Simulation summary

Within CCSD(T)//ωB97X-D3(BJ), the unimolecular decomposition of CCl2I2(g) to CCl2I(g) and I(g) (remark: not checked against measurements) is found to have a bond dissociation energy at 0 K of 1.60 eV.